First-principles data

restructured a-Si3N4 with NH2 and NH, one impact of a neutral 5 eV Cl atom, incident along the normal, aimed at a point 0.1 Å from the highest Si atom, on a line that passes 0.60 Å from H 0.7 Å above the top and 0.66 Å from N at the top, slab at 0 K, depths below the host's highest atom, negative above it | r2SCAN molecular dynamics (remark: the total energy wasn't well conserved; one trajectory, not a mean; a learned potential made the glass) | E_kin,proj(t = 1.3 fs): 5.44 eV | E_kin,proj(t = 13.3 fs): 5.48 eV | E_kin,proj(t = 25.3 fs): 4.74 eV | E_kin,proj(t = 39.2 fs): 2.77 eV | E_kin,proj(t = 58.4 fs): 1.51 eV | E_kin,proj(t = 80.2 fs): 1.34 eV
H-terminated Si(111) with 7.8 H per nm² replaced by F, one impact of a neutral 50 eV Ar atom, incident along the normal, on a line that passes 1.72 Å from F 1.6 Å above the top and 1.72 Å from Si at the top, slab at 0 K, depths below the host's highest atom, negative above it | r2SCAN molecular dynamics (remark: one trajectory, not a mean) | E_kin,proj(t = 27.7 fs): 18.47 eV | E_kin,proj(t = 28.7 fs): 12.83 eV | E_kin,proj(t = 115.2 fs): 0.81 eV | E_kin,proj(t = 212.3 fs): 0.07 eV | E_kin,proj(t = 338.3 fs): 0.06 eV | E_kin,proj(t = 506.3 fs): 0.12 eV